Simulation summary

crystal & space group & system & theory & remark & result & expt. \\
\hline
Zn4S3Se & P3m1 & - & PBE & - & computed band gap 1.64 eV & - \\
Ni2YB2C & I4/mmm, #139 & - & r2SCAN & - & mean density of states in a window of roughly ±0.2 eV centred on EF 0.462 states/eV per atom & - \\
Sn2PbBaO6 & P4/mmm, #123 & - & PBEsol & - & volume per atom 13.8 Å³/atom & - \\
ZnAg2GeS4 & I-42m, #121 & - & PBE & - & CBM effective mass 0.12 m₀ & - \\
GaAl3PAs3 & Cm & - & PBE & - & volume per atom 22.9 Å³/atom & - \\
high-temperature clinoenstatite (MgSiO3) & - & P = 2.5 GPa & HSE06@PBE & - & computed band gap 6.69 eV & MgSiO3 (enstatite, Pbca) at ambient pressure: band gap = 8.8 eV (300 K, normal-incidence specular reflectance) \\
CrNbTiN3 & Imm2, #44 & - & TPSS & - & mean density of states in a window of roughly ±0.2 eV centred on EF 0.529 states/eV per atom; spin polarisation near the Fermi level 19.17 %; largest atomic spin magnetic moment 2.379 μB & - \\
SnInCu6 & P4/mmm, #123 & - & PBE & doubtful & mean density of states in a window of roughly ±0.2 eV centred on EF 0.325 states/eV per atom & - \\
GeHf5N8 & R-3m, #166 & - & PET-OMat-S (machine-learned potential) & - & volume per atom 12.9 Å³/atom & - \\
ordered Ta0.5Nb0.5C & Pm, #6 & at the lattice parameters of TaNbN2 & r2SCAN & - & computed band gap 0.00 eV & - \\
NaCl-type LaP & - & - & LDA & - & longitudinal wave velocity of the polycrystalline aggregate 5.279 km s⁻¹; isotropic aggregate VS 3.041 km s⁻¹; Debye temperature derived from elastic moduli 337.7 K & - \\
YbSi & Cmcm, #63 & (100)-plane biaxial strain: +3% & PBEsol & doubtful & ⟨vF⟩ 1.176 10⁵ m/s & - \\
Sn3In2Au3 & Pm, #6 & (010)-plane biaxial strain: -3.6% & PBE & - & volume per atom 24.8 Å³/atom & - \\
ReTaS4 & - & nanosheet & PBE & - & E_vac − E_CBM 4.34 eV & - \\
V3MoS8 & C2/m, #12 & - & TPSS & doubtful: it includes the strain energy of another functional's geometry & formation energy -0.68 eV atom⁻¹ & - \\
PbGeS3 & Cm, #8 & - & PBEsol+D3(BJ) & doubtful: it includes the strain energy of another functional's geometry & formation energy -0.35 eV atom⁻¹ & - \\